4H-silicon carbide, Co$_\text{Si}$ center, 4H polytype, charge 0, spin 1/2, on the hexagonal site of Si, about Cs symmetry, nucleus: Co with 4 C at 1.92 to 1.96 Å, part of the defect and with the most spin
functional: HSE
remark: may be spin-contaminated
Voronoi atomic spin population ρ: 1.468 electrons
atomic s spin population ρ$_s$ (PAW sphere): 0.011 electrons
p-orbital spin population in the atom's PAW sphere: 0.002 electrons
d-orbital spin population in the atom's PAW sphere: 1.375 electrons

BH$_2$F/Ir(211)
functional: rev-vdW-DF2
remark: a bond is so stretched that an adsorbate may be little more than its pieces; some starts fell apart, so it may be short-lived
minimum adsorbate–surface B–Ir distance: 2.19 Å
minimum adsorbate–surface H–Ir distance: 1.66 Å
B–H bond distance in the adsorbate: 1.21 Å
B–F bond distance in the adsorbate: 1.42 Å

free pair of neutral bromine and krypton atoms, lowest state identified, atoms colliding head-on, vs. initial relative kinetic energy
functional: scalar-relativistic CCSD(T)
remark: not checked against measurements
distance of closest approach at 1000 eV: 0.619 Å

reaction Ru(EtCp)2* + H* → Ru(EtCp)* + EtCpH* on Ru(0001), EtCpH: 1-ethylcyclopentadiene
functional: optB88-vdW//rev-vdW-DF2
remark: the same calculation in rev-vdW-DF2 missed its lab check; the path may rise further; only an estimate, as no saddle converged
activation energy relative to the separately adsorbed reactants: 1.51 eV

amorphous phase of InGaZnO$_4$ (3 K/ps quench), O atom (bonded to 2 In and 2 Zn; 3.17 Å from the defect) at interstitial H (charge +1; as a hydroxyl; nearest metals Zn at 2.4 Å, Zn at 2.4 Å, In at 2.6 Å, Zn at 2.7 Å and In at 2.9 Å)
functional: LAK on r2SCAN geometries
remark: such values missed their lab check; a learned potential made the glass
nuclear quadrupole coupling constant C_Q of ¹⁷O: 2.71 MHz

single Cu atom on freestanding monolayer 1H-MoSe$_2$ with one Mo and three adjacent Se atoms removed from the upper face, adsorbed state for incidence from below
functional: r2SCAN+rVV10
remark: this method missed its lab check
height relative to the layer mid-plane (negative below): -0.37 Å

copper dialuminide in I4/mcm, freestanding 1.12-nm-thick (101)-oriented thin film, 18-atomic-layer slab, both surfaces Al-terminated, unrelaxed spacing of 0.34 Å to the subsurface Cu layer, T = 300 K, transport along [010]
functional: RPBE on rescaled r2SCAN geometries
remark: not checked against measurements; partly reconstructed from the ideal cut
width-normalised ballistic conductance for a chemical potential shift of -0.2 eV: 9.22 G₀/nm
width-normalised ballistic conductance for a chemical potential shift of -0.1 eV: 8.87 G₀/nm
width-normalised ballistic conductance for a chemical potential shift of +0.1 eV: 9.39 G₀/nm
width-normalised ballistic conductance for a chemical potential shift of +0.2 eV: 9.20 G₀/nm

amorphous In-Ga-Zn oxide (In:Ga:Zn = 3:1:1), O atom (bonded to 3 In and 1 Zn; 3.74 Å from the defect) at interstitial H (charge +1; as a hydroxyl; nearest metals In at 2.5 Å, Zn at 2.6 Å, In at 2.8 Å, In at 2.8 Å and Zn at 2.8 Å)
functional: r²SCAN
remark: not checked against measurements; a learned potential made the glass; includes a lasting rearrangement of the glass; without the cell's charged background, about 0.2 eV higher per unit of positive charge; with the core hole its sign may differ
O 1s binding energy shift in the initial-state approximation, relative to the O mean in the pristine film: -0.23 eV
initial-state ΔBE(O 1s) vs. the same atom without the defect: -0.04 eV

2H-molybdenum ditelluride in P6$_3$/mmc, Zr$_\text{Mo}$ center
functional: DD-RSH-CAM
ZPL for capture of a valence-band hole (initial charge state -2): 0.62 eV
relaxation energy for hole capture in charge state -2: 0.06 eV
luminescence peak if a centre of charge -2 captures a hole radiatively: 0.56 eV
emission FWHM at 300 K for hole capture in charge state -2: 0.13 eV

dissociative electron ionisation of an isolated WH$_2$Cl$_4$ molecule into WH$_2$Cl$_3$⁺, atomic chlorine and 2 outgoing electrons
functional: r2SCAN-D4//ωB97X-D3(BJ)
remark: not checked against measurements
thermochemical threshold at 0 K: 10.98 eV

galena (PbS) in Fm-3m, interstitial Ta
functional: r2SCAN+rVV10
shortest Ta–S separation, defect charge +5: 2.31 Å

HfO$_2$:Be (Pca2₁, 3.12% cation-site substitution, 1.56% of O sites vacant for charge balance), (001)-oriented film, ε = -2% (biaxial), one Hf$_{31}$BeO$_{63}$ special quasirandom structure, monodomain, x1 along the long cell axis, x3 along P referenced to fluorite
functional: LDA
remark: not checked against measurements
piezoelectric charge constant d$_{33}$,f of a clamped film, perpendicular to the film plane: -3.44 pm/V